Ag5Te2Se in C2/c, (110) surface, 8.7 Å thick layer / HSE06 / calculated minimum vertical band gap 0.223 eV
ordered PtS0.75Se1.25 in Cm / HSE06+D3 / calculated minimum vertical band gap 0.767 eV
FrZnBi, (11-20)-cut slab, ≈9-Å-thick layer / HSE06 / calculated minimum vertical band gap 1.224 eV
B4CO4 in I-4, (110) surface, 4.0 Å thick layer / HSE06 / calculated minimum vertical band gap 5.522 eV
ZrW2O8 in P-3m1, ultrathin sheet, 1-layer slab / HSE12s+SOC / calculated minimum vertical band gap 5.203 eV [experimental value: bulk ZrW2O8 (P213): band gap = 4.0 eV (powder)]
Tl2HgSiTe4 in I-42m / HSE06 / calculated minimum vertical band gap 0.859 eV / direction-averaged hole mass mh (harmonic mean) 0.377 m0
Ag3AsS4 in Pmn21 / MS0 / calculated minimum vertical band gap 0.923 eV
NaAlI4 in I-4 / HISS+SOC / calculated minimum vertical band gap 5.101 eV
ThZrTiO6 in Cm, (010) surface, 5.8 Å thick layer / r2SCAN / calculated minimum vertical band gap 3.700 eV
pyrite-type MgTe2 in Pa-3, (110) surface, 12.4 Å film / LDA / calculated minimum vertical band gap 0.895 eV
Bi3InSe6 in P21/m, (010) surface, 4.1 Å thick layer / HSE06 / calculated minimum vertical band gap 1.919 eV
SrCaMgP2, (110)-cut slab, slab thickness of about 8 Å, indexed in the ordered cell, Ca atoms nearest the surface replaced with Hg / LDA / calculated minimum vertical band gap 0.750 eV
Sc2Se3 in Fddd, (001) surface, 17.1 Å thick layer / N12 / calculated minimum vertical band gap 0.879 eV [experimental value: bulk Sc2Se3 (Fddd): band gap = 2.13 eV]
Ca2SCl2 in R-3m, ultrathin sheet, 1-layer slab / PBEsol / calculated minimum vertical band gap 4.144 eV
Mg2Pb2SnS5 in R-3m, (11-20) surface, 7.9 Å thick layer / HSE06 / calculated minimum vertical band gap 2.284 eV
PbTe in P63/mmc, (11-20) surface, 13.5 Å thick layer / HSE06 / calculated minimum vertical band gap 1.161 eV [experimental value: bulk PbTe (rocksalt, Fm-3m): smallest direct gap = 0.32 eV (300 K)]
NbSe2Cl2 in P-1 / HSE12s / calculated minimum vertical band gap 2.005 eV
ScGa2AlO6 in C2/c, (001) surface, 10.3 Å film / HISS / calculated minimum vertical band gap 5.321 eV
Na2AgAsS4 in I-4, (100) surface, 3.5 Å thick layer / HSE06 / calculated minimum vertical band gap 3.329 eV
ordered In0.6Ga0.4P in Imm2, (100) surface, 8.0 Å thick layer / HSEsol / calculated minimum vertical band gap 1.847 eV
Sr2YSbO6 in R-3, (11-20) surface, 11.7 Å thick layer / HSE06 / calculated minimum vertical band gap 4.086 eV
K2BC3N3 in Fdd2, (010) surface, 6.6 Å thick layer / HSE06 / calculated minimum vertical band gap 3.171 eV
BaIn2Ir4Sn4 in I-42m / HSE06 / calculated minimum vertical band gap 0.605 eV
Ga6P5Sb in Cm / HISS / calculated minimum vertical band gap 1.720 eV